Computed values

formula & symmetry & system & theory & remark & result \\
\hline
elementary step HCHO* → CH$_{2}$* + O* on CH$_{2}$CHCHCH$_{2}$-covered Mo(110) with 1.8 preadsorbed CH$_{2}$CHCHCH$_{2}$ per nm² & - & in-plane cell area 1.12 nm² & r²SCAN+rVV10//rev-vdW-DF2 & not checked against measurements; the layer has a lower arrangement that the search missed & ΔE$_{r}$ (each adsorbed species calculated separately) -1.78 eV \\
solid SnF$_{4}$ & I4/mmm & etch reaction SnF4(s) + 2 THF(g) → SnF4(THF)2(g) & rev-vdW-DF2//r²SCAN+rVV10 & only r2SCAN+rVV10 has a lab check's verdict & energy of the overall reaction per atom removed -0.37 eV \\
gaseous GeF(NH2) & - & name: amidofluorogermanium & G0W0@ωB97X-D3(BJ)//ωB97X-D3(BJ) & not checked against measurements & binding energy of occupied level 7 counted down from the HOMO, degenerate levels counted once 26.9 eV; binding energy of occupied level 8 counted down from the HOMO, degenerate levels counted once 35.2 eV \\
tetragonal hafnium(IV) silicate (HfSiO$_{4}$) & I4$_{1}$/amd & Ti$_\text{Hf}$–La$_\text{Hf}$ pair, ground-state configuration in each charge state & r²SCAN & not checked against measurements & (0/-) defect level above the top of the valence band 0.27 eV; d(E$_{T}$ − E$_{V}$)/dp, 0/-1 level 1 meV/GPa; shift per unit pressure of the (0/-1) trap depth measured from the conduction band edge, E$_{C}$ − E$_{T}$ 24 meV/GPa \\
a-InGaO (In:Ga = 1:2) & - & O atom (bonded to 2 In and 1 Ga; 3.16 Å from the defect) at an O vacancy holding two H (charge +2; as one H on metal and a hydroxyl; the missing O was bonded to 1 In and 2 Ga; nearest metals Ga at 1.9 Å, In at 2.2 Å, Ga at 2.5 Å, Ga at 2.8 Å and Ga at 3.6 Å) & r²SCAN & such values missed their lab check; a learned potential made the glass & electric quadrupole coupling constant C_Q of the O-17 nucleus 4.39 MHz; EFG asymmetry parameter η 0.89 \\
α-cristobalite SiO$_{2}$(101) surface with 4.9 single silanol groups/nm² & - & reaction O-WCl5* + H2O → O-WCl4(OH)* + HCl (co-reactant's ligand exchange; following O-H* + WCl6 → O-WCl5* + HCl; the grafted W is bonded to one O of the surface), in-plane supercell area of 1.63 nm² & transition-state theory on r²SCAN+rVV10 & this method missed its lab check on barriers & log10 of the rate constant (s⁻¹) for reaction from the adsorbed state at 300 °C 1.7; log10 of the rate constant (s⁻¹) for reaction from the adsorbed state at 400 °C 3.2 \\
N(SiH3)3 on a clean GaAs(110) surface & - & molecular adsorption, coverage 0.74 nm⁻² & RPBE-D3//r²SCAN+rVV10 & the same calculation in r2SCAN+rVV10 missed its lab check & adsorption energy (negative if bound) -0.66 eV \\
theta-aluminum(III) oxide & - & Br$_\text{i}$, at the energy minimum of the migration path & GGA-PBEsol & not checked against measurements & algebraically smallest eigenvalue of P$_{ij}$, the elastic dipole tensor, in the +1 charge state with E$_{F}$ at the valence-band edge (positive if the crystal expands) 9.1 eV; intermediate principal component of the defect elastic dipole in charge state +1, Fermi energy at the valence-band maximum, positive for a defect that expands the host 18.3 eV; highest elastic dipole principal value for the defect with charge +1, Fermi level at the top of the valence band (expansion positive) 42.9 eV \\
clean (0001) surface of β-Si$_{3}$N$_{4}$ & - & C atom (in CHO; bonded to H and O, and to N of the surface) of reacted HCOOH (split into OH (on Si) and CHO (on N and Si)), areal coverage of 0.67 per square nanometer & PBEsol ΔSCF on r²SCAN+rVV10 geometries & not checked against measurements; the surface is metastable, as it has a lower form; other products may be lower; less sure, as electrons probably drifted into a level that the hole pulls down & ΔBE(C 1s) vs. C bonded to H and 2 O in HCOOH(g) -2.17 eV \\
a-GaZnO (Ga:Zn = 5:1) & - & H atom (of a hydroxyl; nearest O at 1.054 and 1.44 Å; its O has Ga at 1.83 Å (which has 4 O), Ga at 1.92 Å (3 O)) at interstitial H (charge -1; as a hydroxyl; nearest metals Ga at 2.3 Å, Ga at 2.4 Å, Ga at 2.6 Å, Ga at 2.7 Å and Zn at 3.1 Å) & r²SCAN & such values missed their lab check, which had only other elements; a learned potential made the glass; metals trap two of the electrons & ²H quadrupole coupling constant C_Q 0.100 MHz; EFG asymmetry parameter η 0.22 \\
bare monoclinic HfO2(001) & - & Cl atom (bonded to 2 Hf of the surface; Cl-surface Hf 2.54 to 2.76 Å) of reacted Si2Cl6 (split into Cl4Si2 (on O) and 2 × Cl (on Hf)), coverage 0.95 per nm² & PBEsol ΔSCF on r²SCAN+rVV10 geometries & not checked against measurements; the surface is metastable, as it has a lower form; other products may be lower & Cl 2p3/2 core-electron binding energy shift (ΔCEBE) relative to Cl bound to Si in an isolated Si$_{2}$Cl$_{6}$ molecule -2.74 eV \\
ferroelectric orthorhombic zirconium(IV) oxide & - & Ce$_\text{Zr}$ & r²SCAN & this charge state isn't settled & QTAIM charge of the Ce atom with the defect in the +2 charge state 2.41 e \\
otherwise passivated Si(110):H surface & - & reaction Ge2H5* + H* → GeH2* + GeH4(g) (elimination from an adsorbed fragment; the group's GeH3 leaves with the other site's H, and its Ge atom bonds to that site) at two bonded surface atoms (Ge-Ge2H5 and Ge-H), in-plane supercell area of 1.25 nm² & r²SCAN+rVV10 & not checked against measurements; the saddle may be that of another motion & E$_{a}$ 2.26 eV; reverse barrier height measured from the adsorbed product state 0.67 eV \\
a-GaZnO (Ga:Zn = 1:2) & - & Ga atom (with a share of the trapped electrons; neighbours O at 1.90, 1.93, 2.16 and 2.19 Å; nearest metal Zn at 2.78 Å; 1.78 Å from the defect) at an O vacancy with one H 2.4 Å away (charge -1; as H on metal; the missing O was bonded to 1 Ga and 3 Zn; the metals nearest to the vacant site are Zn at 1.6 Å, Ga at 1.8 Å, Zn at 2.0 Å, Zn at 2.5 Å and Zn at 3.5 Å) & r²SCAN & not checked against measurements; a learned potential made the glass; metals trap two of the electrons, and in HSE06 such forms are almost never as stable as charge +1; without the cell's charged background, about 0.2 eV higher per unit of positive charge; with the core hole its sign may differ & initial-state chemical shift of the Ga 1s binding energy from its mean in the defect-free film 0.43 eV; initial-state Ga 1s core-level shift (CLS) from the same atom's binding energy in the pristine structure -0.01 eV \\
tetragonal Al$_{3}$Hf & I4/mmm & isolated 0.47 nm thick (112) slab, D0_22, 2 atomic layers thick, T = 300 K, transport along [1$\bar{1}$0] & PBEsol on rescaled r²SCAN geometries & not checked against measurements & conductance per unit width in the ballistic limit 2.26 G₀/nm; ballistic conductance normalised to cross-sectional area 0.374 ×10¹⁵ S/m²; (G$_{bal}$/A)/(G$_{bal}$/A)_bulk 0.808; conductivity relative to bulk at the same constant relaxation time 0.563 \\
bare Cu2O(111) & - & reaction InMe3 → InMe2* + Me* (dissociative adsorption), in-plane supercell area of 1.24 nm² & HSE06-D3(BJ)//r²SCAN+rVV10 & r2SCAN+rVV10 missed its lab check on barriers; a lower path may exist; a more strongly bound state lies off this path; the gas binds more strongly elsewhere, from where a barrier would be higher; the reference surface relaxed to a lower form; the surface rearranged as it relaxed & transition-state energy above the adsorbed reactants 0.22 eV \\